Calculated properties

We ran harmonic transition-state theory on r2SCAN+rVV10//rev-vdW-DF2 on scission of surface-bound (CH3)2NNH2 into surface-bound N(CH3)2 and NH2 on Mo(110) predosed with Br to 5.3 atoms/nm² (1.12 nm² of surface per periodic cell) (remark: the same calculation in rev-vdW-DF2 missed its lab check on clean surfaces' barriers; the layer rearranges into a higher form than its reference, and a lower one may exist; any barrier to entering the layer is left out; may be too fast, as any rise to the separated fragments isn't counted) and found that its log10 of the reactive uptake coefficient at 300 °C, excluding site blocking by the layer is 0.0.
When HCOOH* dissociating to COOH* + H* on Ru(10-15) at 2.4 Me-amd/nm² (1.69 nm² cell, Me-amd: N,N'-dimethylacetamidinate) is calculated with harmonic transition-state theory on optB88-vdW//rev-vdW-DF2 (remark: the same calculation in rev-vdW-DF2 missed its lab check on clean surfaces' barriers; any barrier to entering the layer is left out; no saddle, as the path falls straight to the products), the log10 of the reactive uptake coefficient at 300 °C, excluding site blocking by the layer is 0.0.